Simulation summary

formula & system & method & remark & mixing energy relative to isostructural MoSe$_{2}$ and WSe$_{2}$ sheets [meV/atom] \\
\hline
ordered Mo$_{0.5}$W$_{0.5}$Se$_{2}$ & free-standing 2D crystal & PET-MAD-S 1.6+D3(BJ) (machine-learned potential) & doubtful: the cell and its end members may not have kept one structure & -0.119 \\